DFT results

trigonal BaMgAu2Al2 (P-3m1, trigonal) by DFT (LDA) -> volume 22.0 Å³ per atom